Calculations on Im-3m W(100) on P42/nmc HfO2(001) with r2SCAN+rVV10 (remark: this method failed a lab check: work of separation) yield a work of separation of 2.80 J/m².
With a dielectric-dependent hybrid with spin–orbit coupling, we obtain for a BaTiO3/YSc0.5In0.5O3 heterostructure, pseudomorphic on Ba0.5Sr0.5TiO3(001) a hole barrier from the first layer into the second of 0.498 eV, a calculated first layer's gap of 3.20 eV and a calculated second layer's gap of 6.50 eV.
With r2SCAN+rVV10 with HSE06 band edges, we obtain for the HfNI/In2Se3-tet vdW heterojunction an electron barrier from the lower sheet into the upper of 0.110 eV.
Calculations on Mo9Ni7P6 (space group P-1) with r2SCAN meta-GGA yield a work of adhesion to Zn(0001) by r2SCAN of 3.22 J/m² and a wetting ratio with Zn(0001) by r2SCAN of 4.131.
Calculations on the TaN(11-20) [P-6m2]/β-BaO2H2(001) contact with r2SCAN+rVV10 with HSE06 band edges (remark: this method failed a lab check: a barrier's change between two metals on one substrate) yield an electron barrier of 1.04 eV and a hole barrier of 5.44 eV.
Calculations on a rhombohedral MgB9N(0001)/rhombohedral FeBO3(0001) heterostructure with r2SCAN+rVV10 with HSE06 band edges yield a valence offset (film less substrate) of 1.86 eV and a conduction offset (film less substrate) of 0.480 eV.
With r2SCAN+rVV10, we obtain for hexagonal Ti(0001)/trigonal SrZn2As2(10-11) (remark: this method failed a lab check: work of separation) a work of separation of 1.91 J/m².
Calculations on a cubic Y3Al5O12(110)/cubic ScNiSb(110) heterostructure with r2SCAN+rVV10 with HSE06 band edges yield a valence offset (film less substrate) of -4.72 eV and a conduction offset (film less substrate) of 1.16 eV.
With HSE06 with r2SCAN's spin-orbit shift, we obtain for the In2Se3-tet/MgAl2Se4 vdW heterojunction a calculated lower sheet's gap of 2.10 eV and a calculated upper sheet's gap of 1.50 eV.
With r2SCAN+rVV10, we obtain for hexagonal MgB2(10-10)/trigonal Pd3P2S8(0001) a shortest distance across of 1.98 Å and an interface dipole of -1.26 eV.
Calculations on cubic AlP(110)/tetragonal Ba2SnO4(001) with r2SCAN+rVV10 yield a work of separation of 0.632 J/m², a shortest distance across of 1.71 Å and an interface dipole of 2.27 eV.
Calculations on cubic NiAl(111)/tetragonal K2PtCl4(100) with r2SCAN+rVV10 (remark: this method failed a lab check: work of separation) yield a work of separation of 0.637 J/m².
Calculations on Sn(100)/lithiophosphate-structured Li3PO4(110) with r2SCAN+rVV10 yield a spacing of 2.85 Å.
With HSE06 with spin–orbit coupling, we obtain for an InP/HgCdS (Hg content 25%) heterostructure, pseudomorphic on InP(110) (remark: this method failed a lab check: barrier for electrons) an electron barrier from the first layer into the second of -0.492 eV.
Calculations on Pnma LaFeO3(001) on Fd-3m Si(110), fit 2 with r2SCAN+rVV10 with HSE06 band edges yield a valence offset (film less substrate) of -2.49 eV and a conduction offset (film less substrate) of 0.0556 eV.
With r2SCAN+rVV10, we obtain for tetragonal HgCdTe2(100) [zincblende (110)]/monoclinic V2O5(001) a work of separation of 0.477 J/m², a shortest distance across of 2.33 Å and an interface dipole of -2.14 eV.
With r2SCAN+rVV10 with HSE06 band edges, we obtain for a fluorite ThO2(110)/cubic GaP(110) heterostructure a valence offset (film less substrate) of -3.19 eV and a conduction offset (film less substrate) of 0.626 eV.
With r2SCAN+rVV10 with HSE06 band edges, we obtain for the cubic LaPd3(111)/orthorhombic SrCaGe(100) contact (remark: this method failed a lab check: a barrier's change between two metals on one substrate) an electron barrier of 0.546 eV and a hole barrier of 0.310 eV.
Calculations on the YOBr/PtSe2 vdW heterojunction with r2SCAN+rVV10 with HSE06 band edges yield an electron barrier from the lower sheet into the upper of 1.93 eV.
With r2SCAN+rVV10, we obtain for Pnnm Pd2B(010) on R-3 La4Ti3O12(01-12) (remark: this method failed a lab check: work of separation) a work of separation of 1.28 J/m².
With r2SCAN+rVV10, we obtain for Td-TaIrTe4(001)/hexagonal Ti(0001) a work of separation of 1.96 J/m², a shortest distance across of 2.60 Å and a contact potential of -0.0783 eV.
Calculations on an InAsP (P content 31.25%)/In0.6875Ga0.3125P0.6875Sb0.3125 heterostructure, pseudomorphic on InAs(001) with HSE06 with spin–orbit coupling yield an electron barrier from the first layer into the second of 0.334 eV, a hole barrier from the first layer into the second of -0.268 eV, a calculated first layer's gap of 0.511 eV and a calculated second layer's gap of 0.577 eV.
With r2SCAN+rVV10, we obtain for cubic Pd3Sn(100)/tetragonal Na3PaF8(001) (remark: this method failed a lab check: work of separation) a work of separation of 0.457 J/m².
With r2SCAN+rVV10 with HSE06 band edges, we obtain for the cubic HfN(100)/tetragonal Ba2ZrO4(001) contact (remark: this method failed a lab check: a barrier's change between two metals on one substrate) an electron barrier of 0.175 eV and a hole barrier of 4.43 eV.